Simulation summary

formula	functional	Zr-C separation at the saddle point for the dissociating bond [Å]	magnitude of the imaginary vibrational wavenumber at the saddle point, slab kept rigid [1/cm]	Q_ads^TS (Bader, net) [e]	zero-point energy correction to the forward activation energy [eV]
reaction Zr(CH3)CpCl2* → ZrCpCl2* + CH3* on Al-terminated D023-ZrAl3(110)	rev-vdW-DF2	3.31	57	-1.12	-0.01